Calculated properties

| compound | symmetry | case | theory | remark | result |
|---|---|---|---|---|---|
| CrBr₂Cl | C2/m, no. 12 | - | r²SCAN+rVV10 | - | sliding barrier ΔE_slide 1.26 meV/Å²; sliding energy barrier (higher value if there are two interlayer gaps) 1.26 meV/Å² |
| SrCo₂Al₉ | P6/mmm, no. 191 | (202̄1) face, NSP calculation | DFT (r2SCAN) | - | work function 4.19 eV |
| InSe3 | P1 | - | hybrid DFT (HSE06) | - | calculated smallest direct gap 1.60 eV; calculated band gap with SOC 1.48 eV |
| TiSnO4 | Cmmm | (100) surface | the study of adsorption in HSE06+D4 (starting from r²SCAN's structures) | - | HSE06+D4 adsorption energy of hydrogen -1.24 eV |
| Pd₁₃Sn₉ | P3₁21, no. 152 | - | DFT (r2SCAN) | - | ρ 10.47 g/cc; formation energy with respect to competing phases 23 meV per atom; atomization energy per atom 4.25 eV atom⁻¹; density of states at the Fermi energy 0.35 per eV per atom |
| Rb₃Pt₄Tl₄ | I4̄3m, no. 217 | - | r²SCAN+rVV10 | - | net magnetic moment μ 0.00 Bohr magnetons per atom |
| Sc2WO6 | Pbcn | - | DFT (r2SCAN) | - | net magnetic moment μ 0.00 Bohr magnetons per atom |
| LaZn₃As₃ | Pnma, no. 62 | (1 0 0) face | DFT (r2SCAN) | - | r²SCAN adsorption energy E_ads of molecularly adsorbed H₂ -0.10 eV |
| Ca2ZnSi2O7 | P-421m | - | DFT (r2SCAN) | without LO-TO splitting | highest Γ-point phonon frequency 1026 cm^-1 |
| NaGaTe2 | I4/mcm | - | hybrid DFT (HSE06) | - | calculated smallest direct gap 1.03 eV; calculated band gap with SOC 0.76 eV |
| YMoO3 | Pnma | - | r²SCAN+U+rVV10 | - | elongation of the equilibrium morphology 1.01; flatness of the equilibrium crystal shape 1.034; dominant facet family's share of the equilibrium crystal shape (ECS) area 50 %; area-weighted mean surface energy from the Wulff construction 1.90 J/m2; formation energy at a particle size of 5 nm -2.800 eV atom⁻¹; sphericity of the equilibrium crystal shape 0.95 |
| Mg₂PdGa₃ | Cm, no. 8 | - | DFT (r2SCAN) | - | net magnetic moment μ 0.00 Bohr magnetons per atom |
| rhombohedral GeTe | - | - | the study of doping limits (r²SCAN+rVV10, against HSE06's band edges) | - | E_pin(p-type) − E_VBM -0.44 eV; E_CBM − E_pin for n-type doping 0.663 eV |
| LuCuO3 | Pnma | - | hybrid DFT (HSE06) | - | net magnetic moment μ 0.00 Bohr magnetons per atom |
| BaSr₂RhO₅ | Immm, no. 71 | - | DFT (r2SCAN) | - | maximum magnetic moment on an individual atom 0.42 μB; saturation magnetic polarisation J_s 0.00 T; min(E_non-FM) − E_FM -2 meV per magnetic atom |
| Zn₁₆Ti₁₆O₄₇Se | P1, no. 1 | - | r²SCANh | - | enthalpy of formation -2.60 eV atom⁻¹ |